Calculated properties

NiAs-type aluminium arsenide, (0001) in-plane biaxial strain of +1%
functional: CHGNet 0.3.0 (machine-learned potential)
ΔE vs. the undeformed cell: 0.733 meV/atom
half-trace of the in-plane stress tensor (compression negative): 0.570 GPa